Simulation summary

With PBEsol, we obtain for Vac_N⁰ in BaZrN₂ (P4/nmm, tetragonal) a change of the net moment by a vacancy of 0.00 μB.

With r2SCAN+rVV10, we obtain for Vac_Tl⁰ in KTlI₄ (I4mm, tetragonal) a change of the net moment by a vacancy of 0.00 μB.

Calculations on a neutral N vacancy in Hf7Nb2N9 (I4mm) with r2SCAN yield a change of the net moment by a vacancy of 0.00 μB.

Calculations on Vac_S⁰ in Y₃AsS₃ (I4₁32, cubic) with r2SCAN yield a change of the net moment by a vacancy of 1.01 μB.

With r2SCAN, we obtain for a neutral N vacancy in Li5CoN3 (C2/m) a change of the net moment by a vacancy of 0.88 μB.

Calculations on a neutral O vacancy in Ca2W3O8 (Cm) with r2SCAN+U yield a change of the net moment by a vacancy of 0.00 μB.

Calculations on a neutral S vacancy in Ca3Cd2As2S2 (R-3m) with r2SCAN+rVV10 yield a change of the net moment by a vacancy of 0.00 μB.

Calculations on Vac_Pt⁰ in BaPtAu₄ (P6̄m2, hexagonal) with r2SCAN yield a change of the net moment by a vacancy of 0.00 μB.